Simulation summary

compound & symmetry & functional & remark & calculated band gap [eV] & experimental value \\
\hline
WB6O12 & R-3 & HSE & - & 4.98 & - \\
KCaCrO4F & #33 & HSE & - & 4.52 & - \\
BiAsO3 & #11 & G0W0 with spin-orbit coupling & - & 3.24 & - \\
BaSm2PdO5 & #127 & HSE & 4f levels left out & 4.03 & - \\
Ra2BaCoO4(O2) & P-1 & r2SCAN+U & - & 1.33 & - \\
CdGa2GeAs4 & I-42m & HSE & - & 0.91 & - \\
YAuO2 & R-3m & HSE & - & 3.61 & - \\
chalcopyrite magnesium silicon nitride & - & DD-r2SCANH & - & 5.79 & MgSiN2 (Pna21): band gap = 5.6 eV (X-ray emission and absorption) \\